With MACE-MPA-0 (machine-learned potential), we obtain for ordered Cd0.75Zn0.25S0.25Te0.75 (No. 160) (remark: without LO-TO splitting) a top optical phonon of 249 cm-1. With GGA-PBEsol, we obtain for Ti5Rh4Pt (No. 123) (remark: without LO-TO splitting) a top optical phonon of 292 cm-1. Calculations on LaCaCsCl6 (No. 149) with r²SCAN (remark: without LO-TO splitting) yield a top optical phonon of 247 cm-1. Calculations on Zn3PI3 (Pm) (-3.6% uniaxial strain along [100]) with r²SCAN+D4 (remark: without LO-TO splitting) yield a top optical phonon of 390 cm-1.